formula, space group, case, theory, remark, result
Sb2SnSe5, No. 1, "(001) biaxial strain, ε = -1.6%", SevenNet-l3i5+D3(BJ) (machine-learned potential), -, volume 30.6 Å³/atom
Te2O2SeS, No. 6, -, RPA@r2SCAN, doubtful: the cell and its end members may not have kept one structure, energy of mixing from TeOSe and TeOS in the P21/m structure 5.972 meV/atom
TiMoGeC3, No. 156, "(0001) biaxial strain, ε = -1.6%", LAK, -, density of states within about 0.4 eV of the Fermi level 0.172 states/eV per atom
Ni-Nb compound NiNb, No. 11, -, HSE06 hybrid DFT, -, lowest optical phonon at the zone centre (negative if imaginary) 83.84 cm⁻¹
Au-In compound Au5In, No. 189, -, TM, -, density of states within about 0.2 eV of the Fermi level 0.302 states/eV per atom
cesium hexafluoroiodate(V), No. 148, "(10-10) biaxial strain, ε = -1%", GW (G0W0 from HSE06), -, calculated band gap 7.37 eV
Fe2NiGa inverse Heusler alloy, -, in the Fe2NiSi lattice, PET-OMat-S (machine-learned potential), without LO-TO splitting, top optical phonon 288 cm-1
rubidium lanthanum yttrium oxide (Rb2LaYO4), No. 10, -, r2SCAN meta-GGA, -, energy of formation -2.88 eV/atom